DFT results

According to PBEsol, LiLa5Si4 (space group Amm2) (remark: doubtful: the cell and its end members may not have kept one structure) has a mixing enthalpy with respect to P4/mbm La3Si2 and P4/mbm Li3Si2 of 43.74 meV/atom.